DFT results

Formula & Space group & Case & Method & Remark & Result \\
\hline
rock-salt HfN & Fm-3m & neutral C interstitial, 32-atom cell, Hf-rich & PET-OMat-S (machine-learned potential) & - & formation energy E$_f$ 4.20 eV \\
ordered Al$_{0.25}$In$_{0.75}$P & P-43m & - & GGA-PBEsol & - & longitudinal wave speed c$_L$ in a polycrystal 5.261 km/s; polycrystalline shear wave velocity 2.865 km/s; Debye temperature (elastic) 329.8 K \\
Sn$_4$As$_3$ & R-3m & - & r²SCAN & - & electronic DOS in a window of about ±0.4 eV centered on the Fermi energy 0.304 states/eV per atom \\
WMo$_5$(100) slab & P2/m & thickness t = 10.8 Å & LDA & - & vacuum work function 3.83 eV \\
TiNbCN(010) slab & C2/m & thickness t = 4.6 Å & r²SCAN & - & mean nearest-neighbour (NN) spacing 2.102 angstrom; film thickness (nucleus to nucleus) 3.173 angstrom; shortest interatomic distance 2.042 angstrom \\
HfSe & - & (11-20) film, about 9 Å thick, with O for the outermost Se & GGA-PBEsol & - & electronic DOS in a window of about ±0.2 eV centered on the Fermi energy 0.548 states/eV per atom \\
ordered Mg$_{0.25}$Zn$_{0.125}$Cd$_{0.625}$O & Cm & - & r2SCAN+rVV10 & doubtful: it includes the strain energy of another functional's geometry & formation energy from the elements -1.69 eV per atom \\
RuIr2Si6 & I4/mmm & - & PET-OMat-S (machine-learned potential) & - & atomic volume 15.6 Å^3/atom \\
K2PtSi2 & P-3m1 & (11-20) surface, 5.7 Å film & SCAN & doubtful: the cells may differ in a second way, such as a distortion that only some of them made, so their differences needn't come from the stated change & theoretical minimum direct band gap 0.447 eV \\
MgInAlO4 & R3m & (11-20) surface, 6.6 Å film & PBE0 & - & electron affinity (EA) 3.21 eV \\
ordered In$_{0.5}$Ga$_{0.5}$As(100) slab & Pmn2$_1$ & thickness t = 6.2 Å & LAK & - & VBM depth below vacuum 5.22 eV \\
fluorite-type CoSi$_2$(111) slab & Fm-3m & thickness t = 12.3 Å & GGA-PBEsol & - & electronic DOS in a window of about ±0.2 eV centered on the Fermi energy 0.518 states/eV per atom \\
antiperovskite Ca$_3$PbO & - & - & HSE06@PBE & - & theoretical largest eigenvalue gap in the neighborhood of the Fermi level 0.494 eV; theoretical energy gap between occupied and unoccupied states 0.494 eV \\
AgTlSe(010) slab & Pnma & thickness t = 7.0 Å & PET-OMAD-S (machine-learned potential) & - & surface energy per unit area 0.31 J/m^2 \\
Ti$_3$MoN$_2$(100) slab & Imm2 & thickness t = 4.1 Å & GGA-PBE & - & electronic DOS in a window of about ±0.2 eV centered on the Fermi energy 0.806 states/eV per atom \\
L12 MnPt3 & Pm-3m & Au substituting for Mn, 1 in 8 & vdW-DF-cx & doubtful: it includes the strain energy of another functional's geometry & substitutional energy 1.60 eV \\